With scalar-relativistic r²SCAN, we obtain for a single gas-phase pair of neutral Ti and Ge atoms (lowest electronic state found, classical scattering by the repulsive part of the potential, Ge striking Ti at rest, by laboratory energy) (remark: not checked against measurements) a nuclear stopping cross section (at 252 eV) of 446 eV Å², a nuclear stopping cross section (at 755 eV) of 804 eV Å², a nuclear stopping cross section (at 2517 eV) of 1340 eV Å² and a nuclear stopping cross section (at 7552 eV) of 2050 eV Å².